{"formula": "YFeRu", "sg": "Imma, #74", "xc": "DFT (r2SCAN)", "real permittivity ε′ at 633 nm": -3.7, "ε_2 at 633 nm": 24}
{"formula": "LaYIrGa", "sg": "Amm2, #38", "xc": "DFT (r2SCAN)", "real permittivity ε′ at 633 nm": -1.3, "ε_2 at 633 nm": 17}